First-principles data

DFT-r2SCAN gives a Cu atom occupying a Zn lattice site (Cu_Zn) (site 2 of 2) in Ba2Zn2PAsO [Cm] (substituted fraction x = 1/8) a lattice constant a of 12.29 angstrom, a b of 3.993 angstrom, a length of lattice vector c of 7.459 angstrom, a mean dopant–nearest-neighbour distance of 2.296 angstrom and a relative change in volume per atom of 0.195 %.